Formula & Symmetry & Functional & Average volume per atom [A^3/atom] \\
\hline
orthorhombic CsRbAuBr4 & Pmmm, No. 47 & r²SCAN & 40.5 \\
monoclinic Cd2Hg4S3Se3 & Cm, No. 8 & N12 & 27.3 \\